formula, system, functional, remark, smallest bond length between Ni of the adsorbate and Al of the surface [Å], shortest Ni(adsorbate)–Ni(surface) bond length [Å], smallest bond length between O of the adsorbate and Al of the surface [Å], maximum C-C bond length within the adsorbate [Å], longest Ni-O bond length in the adsorbate [Å], longest C-O bond length in the adsorbate [Å]
Ni(acac) adsorbed on Al/Ni-terminated NiAl(110) precovered with 6.4 O per nm², "0.94 nm² cell, acac: acetylacetonate", rev-vdW-DF2, the surface itself rearranges; the search may have missed a lower arrangement of the layer, 2.30, 2.40, 1.86, 1.50, 2.04, 1.32